DFT results

When Hf4ON (I41md) is calculated with DFT (r2SCAN), the reflectance (450 nm) is 43 %, the reflectance (550 nm) is 40 %, the reflectance (633 nm) is 43 % and the reflectance (650 nm) is 43 %. When Fe3PaB4O12 (P1) is calculated with r2SCAN+U, the electron density of states mass is 18 m_e, the effective density of conduction states at 300 K is 2e+21 per cm³, the distance to the next conduction band of its spin is 0.00 eV, the distance to the conduction bottom of the other spin is 0.04 eV, the hole density of states mass is 20 m_e and the effective density of valence states at 300 K is 2.2e+21 per cm³. We ran r2SCAN + SOC on TaBa3P3O (Pnma) and found that its valence spin splitting is 0.00 meV, its valence spin splitting coefficient α is 0.00 eV Å, its conduction spin splitting is 0.00 meV and its conduction spin splitting coefficient α is 0.00 eV Å. When Ir2Sc3Y (Pmc21) is calculated with DFT (r2SCAN), the colour CIELAB (L*) is 73, the colour CIELAB (a*) is 2, the colour CIELAB (b*) is -1 and the colour CIELAB (C*) is 2. When WCaON2 (P1) is calculated with r2SCAN shifted to the HSE06 gap, the refractive index at long wavelengths is 2.46, the electronic permittivity is 6.07, the refractive index at 589 nm is 2.59, the birefringence at long wavelengths is 0.421, the birefringence at 589 nm is 0.511 and the Abbe number is 16. When CuHgMn2O6 (C2/m) is calculated with r2SCAN+U shifted to the HSE06 gap, the refractive index at 589 nm (along c) is 2.16, the refractive index at 589 nm (along b) is 2.40 and the refractive index at 589 nm (perpendicular to the bc plane) is 2.44. When Ni2GeSi (Pmn21) is calculated with DFT (r2SCAN), the field gradient Vzz (Ge) is -5.95 ×10²¹ V/m², the field gradient's asymmetry (Ge) is 0.67, the quadrupole coupling size (Ge) is 28.2 MHz, the highest NQR line (Ge) is 4.52 MHz, the field gradient Vzz (Si) is 2.33 ×10²¹ V/m² and the field gradient's asymmetry (Si) is 0.94. We ran DFT (r2SCAN) on Ba3Pd2Zn4 (C2/m) and found that its plasma frequency is 3.64 eV, its rms Fermi velocity is 4.41 ×10⁵ m/s, its resistivity times mean free path is 18.3 ×10⁻¹⁶ Ω m², its lowest plasma frequency is 3.05 eV, its highest plasma frequency is 3.96 eV and its resistivity times mean free path along best axis is 15.9 ×10⁻¹⁶ Ω m².